| Crystal | Theory | Remark | Result |
|---|---|---|---|
| Ni3Sn4(001) [C2/m]/Gd3BiO3(100) [C2/m] interface | r2SCAN+rVV10 | this method failed a lab check: work of separation | work of separation 1.47 J/m² |
| CdS(110) [F-43m]/NbFeSb(110) [F-43m] interface | r2SCAN+rVV10 | - | work of separation 1.94 J/m²; shortest distance across 2.25 Å; interface dipole 0.26 eV |
| SnO(001) [P4/nmm]/HfZrO4(001) [P-1] [baddeleyite (001)] interface | r2SCAN+rVV10 | - | work of separation 0.83 J/m²; shortest distance across 2.94 Å; interface dipole -0.78 eV |
| Tl(0001) on FeSi-structured CoSi(001) | r2SCAN+rVV10 | - | work of separation 1.52 J/m²; work of adhesion (at most twice the metal's surface energy) 0.94 J/m²; contact angle 0 degrees; spacing 2.27 Å |
| P6/mmm TaB2(10-12) on I4/mmm Bi2O2Se(101) | r2SCAN+rVV10 | this method failed a lab check: work of separation | work of separation 2.50 J/m² |
| Fm-3m PrH2(110) on P4/nmm SnO(001) | r2SCAN+rVV10 | this method failed a lab check: work of separation | work of separation 0.69 J/m² |
| BaTiO3(100) [P4mm]/HgCdTe2(001) [P-4m2] [zincblende (100)] interface | r2SCAN+rVV10 | - | work of separation 0.40 J/m²; shortest distance across 2.51 Å; interface dipole -0.17 eV |
| Ru(0001) on rock salt-structured NbC(110) | r2SCAN+rVV10 | - | work of separation 4.90 J/m²; work of adhesion (at most twice the metal's surface energy) 4.90 J/m²; contact angle 59 degrees; spacing 2.00 Å |